With r2SCAN+U, we obtain for BeNiAl$_3$BO$_8$ (Pmc2$_1$) a ρ$_{calc}$ of 4.08 g cm⁻³ and a formation energy with respect to competing phases of 20 meV atom⁻¹.
With r2SCAN+rVV10, we obtain for BiMg2HgAl5Te9 (P1) an average volume per atom of 32.2 Å^3/atom.